Computed values

Formula & System & Theory & Remark & Result \\
\hline
biaxially strained (−1.5%) clean Si(001)-(2×1) & reaction Pb (adatom) + Si (top layer) → Pb (top layer) + Si (adatom) (an adatom's exchange into the top layer), 2.29 nm² cell & transition-state theory on rev-vdW-DF2//r2SCAN+rVV10 & not checked against measurements; a higher saddle may lie on the way; a structure isn't fully relaxed & log₁₀ of the first-order rate constant for barrier crossing at 400 °C, in s⁻¹ 3.1; log₁₀ of the first-order rate constant for barrier crossing at 600 °C, in s⁻¹ 5.3; log₁₀ of the first-order rate constant for barrier crossing at 800 °C, in s⁻¹ 6.8; log₁₀ of the first-order rate constant for barrier crossing at 1000 °C, in s⁻¹ 7.7 \\
AlN(10-10), with one F on each top Al and one H on each top N & etch step *AlF + *NH + HF(g) + H2O(g) → *AlF-F + *NH-H + H2O(g) (HF splitting its H-F bond over AlF and NH, with H2O as the proton's relay), 0.93 nm² cell & transition-state theory on r2SCAN+rVV10 & not checked against measurements; the products lie above the transition state & log10(k/s⁻¹) for barrier crossing from the adsorbed state at 25 °C -11.7; log10(k/s⁻¹) for barrier crossing from the adsorbed state at 250 °C -1.9; log10(k/s⁻¹) for barrier crossing from the adsorbed state at 600 °C 3.3 \\